Computed values

Task: estimate the TPSS result for PtCd [P4/mmm].
Answer: average DOS within approximately ±0.2 eV of the Fermi level 0.280 states/eV per atom, ⟨v_F⟩ 10.03 10⁵ m/s, orientationally averaged unscreened plasma frequency 7.099 eV, ab-plane unscreened plasma frequency 6.558 eV, intraband plasma frequency ω_p (E ∥ c) 8.075 eV and direction-averaged ρλ 11.04 10⁻¹⁶ Ω m²

Q: What does hybrid DFT (HSE06) give for HfTiSi [I4/mmm]?
A: The average DOS within approximately ±0.2 eV of the Fermi level is 0.695 states/eV per atom, the Hill-averaged shear modulus G_H is 53.59 GPa, the E_VRH is 143.4 GPa, the elastic tensor component C11 is 176.4 GPa, the elastic tensor component C12 is 157.8 GPa and the elastic tensor component C13 is 87.36 GPa.

Task: estimate the hybrid DFT (HSE06) result for tetragonal CuCdOS [P4/nmm] ((100)-plane biaxial strain: +1.5%, cell clamped out of plane).
Answer: average DOS within approximately ±0.2 eV of the Fermi level 0.159 states/eV per atom, E_strained − E_unstrained 2.617 meV/atom and average in-plane normal stress (+ tensile, − compressive) 1.484 GPa

Task: estimate the TM result for orthorhombic Cu3Al [Cmmm] (in the unit cell of NiCu3).
Answer: average DOS within approximately ±0.2 eV of the Fermi level 0.285 states/eV per atom and ⟨v_F⟩ 8.585 10⁵ m/s

Q: What does MS2 give for trigonal MoGe2C3 [P3m1]?
A: The average DOS within approximately ±0.2 eV of the Fermi level is 0.209 states/eV per atom.

Task: estimate the optB88-vdW result for TaVGe [I4/mmm].
Answer: average DOS within approximately ±0.2 eV of the Fermi level 0.596 states/eV per atom

Q: What does DFT (LDA) give for tetragonal Al4V2Y [I4/mmm]?
A: The average DOS within approximately ±0.2 eV of the Fermi level is 0.609 states/eV per atom.

Q: What does r²SCAN+SOC give for NbW2C [Cmcm]?
A: The average DOS within approximately ±0.2 eV of the Fermi level is 0.546 states/eV per atom.

Q: What does HISS give for tetragonal Al4Zr5La [P4/mmm]?
A: The average DOS within approximately ±0.2 eV of the Fermi level is 0.603 states/eV per atom.

Task: estimate the DFT (r2SCAN) result for hexagonal NiS.
Answer: average DOS within approximately ±0.2 eV of the Fermi level 0.626 states/eV per atom

Task: estimate the DFT (r2SCAN) result for cubic Ni7Co [Fm-3m] (remark: doubtful).
Answer: average DOS within approximately ±0.2 eV of the Fermi level 1.041 states/eV per atom

Q: What does hybrid DFT (HSE06) give for rhombohedral Sc2TeSe [R3m]?
A: The average DOS within approximately ±0.2 eV of the Fermi level is 0.205 states/eV per atom and the ⟨v_F⟩ is 2.792 10⁵ m/s.